Simulation summary

[DFT-PBEsol] α-cristobalite SiO2(101) with a single-silanol density of 4.9 nm⁻², band of the antisymmetric Ga-O stretch of OH bonded to Ga (one mode per cell) at the reacting site before the step Ga-O-H* + HfCl4 → Ga-O-HfCl3* + HCl (earlier: GaMe3 binds at O-H and loses Me as CH4, then H2O replaces the grafted group's Me with OH, releasing CH4 (twice)), simulation cell of 1.6 nm² (remark: not checked against measurements; another conformer than in r2SCAN+rVV10; less sure, as it couples to atoms that were held; rough, from few k-points): absolute IR intensity A per cell (E ∥ surface, both directions summed) = 740 km/mol
[r2SCAN+rVV10] clean 2×1-reconstructed Si(001) surface, band of the symmetric Ge-Si stretch of SiH2 bonded to two Ge (one mode per cell) at the reacting site after the step SiH2(g) → SiH2* (at the two atoms of one dimer (bare Ge and bare Ge)), simulation cell of 2.4 nm² (remark: not checked against measurements; the product may have lower forms): infrared intensity per cell for polarization perpendicular to the surface = 0.5 km/mol